First-principles data

Within TASK, a regular As-As bond with 2 added H atoms near the Al₂O₃/As-terminated In₀.₅Ga₀.₅As(001) interface (1.2 Å into the In0.5Ga0.5As from interface 2, the lower As-terminated (001) face of In0.5Ga0.5As against Al2O3) (remark: one site in one model; shallow levels aren't counted) is found to have a stable charge state q for EF anywhere in the In₀.₅Ga₀.₅As band gap of 0.00 e.